NH adsorbed on a bare NiAl(110) slab, coverage 1.08 per nm², intact by rev-vdW-DF2 => d_min(N_ads-Al_surf) 1.89 Å
SiN on the mixed aluminum/cobalt-terminated CoAl (110) surface by rev-vdW-DF2 => d_min(N–Al), adsorbate N to surface Al 1.82 Å, d_min(N–Co), adsorbate N to surface Co 1.99 Å, d_min(Si–Co), adsorbate Si to surface Co 2.56 Å, d_min(Si–Al), adsorbate Si to surface Al 2.62 Å, N-Si bond length of the adsorbed species 1.69 Å